Task: estimate the rev-vdW-DF2 with spin-orbit coupling result for a bilayer of H-MoSTe (S-Mo-Te from the bottom) in AbA BaB stacking (bottom-up stacking notation, uppercase anions) (remark: not checked against measurements; rough, as the gap is nearly or fully closed).
Answer: energy of the top of the valence band measured from the vacuum level on the upper side, at 0.03 of the distance from Γ to K -3.535 eV, VBM weight on layer 1 from the bottom 97 %, VBM weight on layer 2 from the bottom 3 %, CBM energy at 0.56 of the distance from Γ to K, referenced to the top-surface vacuum level -3.531 eV, CBM weight on layer 1 from the bottom 4 % and CBM weight on layer 2 from the bottom 96 %

Q: What does r²SCAN+rVV10 give for the AbC AbC-stacked ZrSSe/PtSe<sub>2</sub> heterobilayer with ZrSSe on top, ordered S-Zr-Se from the bottom (stacking order: bottom → top, anions: uppercase, in-plane lattices: strained to match) (remark: not checked against measurements)?
A: The energy of the top of the valence band measured from the vacuum level on the upper side, at 0.21 of the distance from Γ to K is -5.968 eV, the VBM weight on layer 1 from the bottom is 85 %, the VBM weight on layer 2 from the bottom is 15 %, the E<sub>CBM</sub>(M) − E<sub>vac</sub> (top side) is -5.244 eV, the CBM weight on layer 1 from the bottom is 2 % and the CBM weight on layer 2 from the bottom is 98 %.

Task: estimate the DFT-LDA result for a 6-layer stack of BN in Ab Bc Ab Ca Bc Ca stacking (bottom-up stacking notation, uppercase anions) (remark: not checked against measurements).
Answer: valence band maximum with respect to the top-surface vacuum level -6.033 eV and energy of the conduction band bottom with the top-side vacuum level set to zero -2.131 eV

Task: estimate the rev-vdW-DF2 with spin-orbit coupling result for a bilayer of H-MoSeTe (Te-Mo-Se from the bottom) on H-MoSeTe (Se-Mo-Te from the bottom) in AbA BaB stacking (bottom-up stacking notation, uppercase anions) (remark: not checked against measurements).
Answer: valence-band maximum (VBM) at K vs. vacuum above the slab -5.596 eV, VBM weight on layer 1 from the bottom 50 %, VBM weight on layer 2 from the bottom 50 %, CBM energy at 0.58 of the distance from Γ to K, referenced to the top-surface vacuum level -4.580 eV, CBM weight on layer 1 from the bottom 50 % and CBM weight on layer 2 from the bottom 50 %

Task: estimate the rev-vdW-DF2 result for a bilayer of ZrSSe (S-Zr-Se from the bottom) in AbC BaC stacking (bottom-up stacking notation, uppercase anions) (remark: not checked against measurements).
Answer: valence band maximum with respect to the top-surface vacuum level -6.011 eV and energy of the conduction band bottom with the top-side vacuum level set to zero -5.452 eV

Task: estimate the rev-vdW-DF2 with spin-orbit coupling result for a bilayer of GaSe-type In2SSe (S-In-In-Se from the bottom) in AbbA CbbC stacking (bottom-up stacking notation, uppercase anions) (remark: not checked against measurements).
Answer: energy of the top of the valence band measured from the vacuum level on the upper side, at 0.19 of the distance from Γ to K -5.809 eV, VBM weight on layer 1 from the bottom 61 %, VBM weight on layer 2 from the bottom 39 %, CBM at Γ vs. vacuum (top surface) -4.787 eV, CBM weight on layer 1 from the bottom 35 % and CBM weight on layer 2 from the bottom 65 %

Q: What does rev-vdW-DF2 give for a bilayer of GaSe-type Ga2SSe (S-Ga-Ga-Se from the bottom) on GaSe in AbbA BccB stacking (stacking order: bottom → top, anions: uppercase, in-plane lattices: strained to match) (remark: not checked against measurements)?
A: The valence band maximum with respect to the top-surface vacuum level is -5.598 eV and the energy of the conduction band bottom with the top-side vacuum level set to zero is -4.207 eV.

Q: What does rev-vdW-DF2 with spin-orbit coupling give for a bilayer of GaSe-type GaInS2 (S-In-Ga-S from the bottom) on ZrS2 in AbC AccA stacking (stacking order: bottom → top, anions: uppercase, in-plane lattices: strained to match) (remark: not checked against measurements)?
A: The energy of the top of the valence band measured from the vacuum level on the upper side, at 0.24 of the distance from Γ to K is -6.207 eV, the VBM weight on layer 1 from the bottom is 34 %, the VBM weight on layer 2 from the bottom is 66 %, the E<sub>CBM</sub>(M) − E<sub>vac</sub> (top side) is -5.088 eV, the CBM weight on layer 1 from the bottom is 99 % and the CBM weight on layer 2 from the bottom is 1 %.

Task: estimate the DFT-LDA result for a 5-layer stack of H-MoTe2 in AbA BcB AbA BcB CaC stacking (bottom-up stacking notation, uppercase anions) (remark: not checked against measurements).
Answer: valence band maximum with respect to the top-surface vacuum level -5.073 eV and energy of the conduction band bottom with the top-side vacuum level set to zero -4.316 eV

Q: What does rev-vdW-DF2 with spin-orbit coupling give for the PtSSe/GaS (top/bottom) heterobilayer, AbbA BcA, PtSSe layer sequence S-Pt-Se from below (stacking order: bottom → top, anions: uppercase, in-plane lattices: strained to match) (remark: not checked against measurements)?
A: The energy of the top of the valence band measured from the vacuum level on the upper side, at 0.25 of the distance from Γ to K is -5.366 eV, the VBM weight on layer 1 from the bottom is 32 %, the VBM weight on layer 2 from the bottom is 68 %, the CB minimum w.r.t. the vacuum above the top surface (k at 0.46 of Γ→M) is -4.310 eV, the CBM weight on layer 1 from the bottom is 5 % and the CBM weight on layer 2 from the bottom is 95 %.

Q: What does rev-vdW-DF2 with spin-orbit coupling give for a bilayer of GaSe-type Ga2SSe (S-Ga-Ga-Se from the bottom) on ZrS2 in AbC AccA stacking (stacking order: bottom → top, anions: uppercase, in-plane lattices: strained to match) (remark: not checked against measurements)?
A: The energy of the top of the valence band measured from the vacuum level on the upper side, at 0.14 of the distance from Γ to K is -5.952 eV, the VBM weight on layer 1 from the bottom is 14 %, the VBM weight on layer 2 from the bottom is 86 %, the E<sub>CBM</sub>(M) − E<sub>vac</sub> (top side) is -5.192 eV, the CBM weight on layer 1 from the bottom is 99 % and the CBM weight on layer 2 from the bottom is 1 %.

Q: What does r²SCAN+rVV10 give for a bilayer of SnSSe (S-Sn-Se from the bottom) on SnSe2 in AbC BaC stacking (sites lettered from the bottom, anions in capitals, strained to a common lattice) (remark: not checked against measurements)?
A: The valence-band maximum (VBM) aligned to the vacuum above the slab (at a fraction 0.24 of the Γ→M line) is -6.028 eV, the VBM weight on layer 1 from the bottom is 99 %, the VBM weight on layer 2 from the bottom is 1 %, the E<sub>CBM</sub>(M) − E<sub>vac</sub> (top side) is -5.173 eV, the CBM weight on layer 1 from the bottom is 30 % and the CBM weight on layer 2 from the bottom is 70 %.